{"formula": "CaSrO2", "sg": "P4/mmm, no. 123", "case": "fluorine at the oxygen position (next to 2 Ca and 4 Sr), substituted fraction x = 1/16", "xc": "PBEsol", "remark": "doubtful: the moment doesn't fit the electron count, so bands are partly filled on this k-mesh", "net spin moment of the cell [μB]": 0.778, "largest spin moment on one atom [μB]": 0.029}
{"formula": "CoNi3Cu2", "sg": "Pmn21", "xc": "EAM (force field)", "bulk modulus [GPa]": 147}
{"formula": "K2RbH2F", "sg": "I4/mmm, no. 139", "xc": "PBEsol", "formation energy [eV/atom]": -1.04}
{"formula": "(010)-oriented RhIr surface", "sg": "Pmmn, no. 59", "case": "11.4 Å thick layer", "xc": "r2SCAN", "surface energy [J/m2]": 2.93}
{"formula": "GaSe", "case": "sulfur at the selenium position (site 1 of 3) in a sheet, substituted fraction x = 1/18", "xc": "PBEsol", "electron affinity [eV]": 3.65}
{"formula": "Nb17MgC9", "sg": "Cm, no. 8", "xc": "PBEsol", "density of states within about 0.4 eV of the Fermi level [states/eV per atom]": 0.512}
{"formula": "(001)-oriented AuCsSe3 surface", "sg": "C2/c, no. 15", "case": "10.6 Å thick layer", "xc": "BLYP", "ionization potential [eV]": 4.43}
{"formula": "La2O3", "sg": "R-3c, no. 167", "xc": "HSE06", "calculated smallest direct gap [eV]": 5.519, "measured": "La2O3 (C-form, Ia-3): optical gap = 5.6 eV (film, onset of strong absorption, UV absorption edge)"}
{"formula": "rhombohedral BaTiO3", "sg": "R3m", "case": "Lu substituting for Ba, 1 in 9", "xc": "BEEF-vdW", "remark": "doubtful: it includes the strain energy of another functional's geometry", "substitution energy [eV]": 0.36}
{"formula": "NpNa3O4", "sg": "Fmmm, no. 69", "xc": "r2SCAN", "largest spin moment on one atom [μB]": 2.280}
{"formula": "(100)-oriented GaIn2As2Sb surface", "sg": "I-4m2, no. 119", "case": "8.6 Å thick layer", "xc": "PBEsol", "electron affinity [eV]": 4.07}
{"formula": "MnHf6AsP", "sg": "P-6, no. 174", "xc": "MACE-MPA-0 (machine-learned potential)", "volume [Å³/atom]": 18.4}
{"formula": "Bi5Ba8Te", "sg": "I-4, no. 82", "case": "neutral tellurium-on-bismuth antisite defect (site 2 of 2), supercell size: 28 atoms", "xc": "HSE06", "remark": "doubtful: the average over energy may be far from the value at the Fermi level itself, and can even change the other way", "density of states within about 0.4 eV of the Fermi level [states/eV per atom]": 0.488}
{"formula": "ZnPb3SSe3", "sg": "Amm2, no. 38", "xc": "HSE12", "calculated band gap [eV]": 1.12}
{"formula": "Ga4In4N7As", "sg": "Pm, no. 6", "case": "cadmium at the gallium position (site 2 of 4), dopant: Cd, 25%", "xc": "r2SCAN", "density of states within about 0.4 eV of the Fermi level [states/eV per atom]": 0.103}
{"formula": "InCrGaF6", "sg": "C2", "case": "neutral Ga interstitial, 27-atom cell, from the pure elements", "xc": "PBEsol", "formation energy [eV]": 1.03}